At the r²SCAN+rVV10 level, triclinic Fe₂SeS₂ [#1] shows a crystallographic density Dx of 4.25 g/cm3, an energy relative to competing phases of 117 meV/atom, a cohesive energy Ec of 4.13 eV per atom and a DOS at EF of 0.21 per eV per atom.